Simulation summary

compound, symmetry, case, theory, result
cobalt palladium telluride (CoPd5Te), "P4/mmm, tetragonal", "double counting: fixed, bands: r2scan, kelvin: 600", r²SCAN+DMFT at 600 K with a fixed double counting, "magnetic ions' share of the states at the poorer edge of the gap by DMFT, taken as 0 if there is no gap or a wide band sets it 0.00 %"
D03 Co3Fe, -, (331) surface, r2SCAN meta-GGA, work function 4.52 eV
Fe2Sn13 intermetallic, "P-1, triclinic", -, r2SCAN meta-GGA, volume 26.7 Å³ per atom
copper ruthenium oxide (Cu2RuO5), "P1, triclinic", -, HSE06 hybrid DFT, calculated band gap 1.63 eV